Calculated properties

Formula & Case & Functional & Remark & C 1s binding energy (referenced to the vacuum level of the adsorbate-free surface, calibrated to one measured line) [eV] \\
\hline
hydroxyl-covered anatase TiO$_2$(001) with a terminal OH density of 4.7 × 10¹⁴ cm⁻² & C atom (in C2H5O; bonded to 3 H and C) of the adsorbed product of the step OH* + EtOH → OEt* + H2O, areal coverage of 0.78 per square nanometer & HSE06 ΔSCF on r2SCAN+rVV10 geometries & the real surface's full reconstruction is left out; the product may have lower forms & 290.10 \\